Computed values

With B1WC, we obtain for Be3ZnS2Se2 [R3m] (-1.5% biaxial strain in the (0001) plane) a calculated bandgap of 2.49 eV.